Simulation summary

formula & space group & functional & E − E(Cm order, 56% unlike pairs) [meV atom⁻¹] \\
\hline
MgO$_{2}$Zn & Cm & PBEsol & 0.726 \\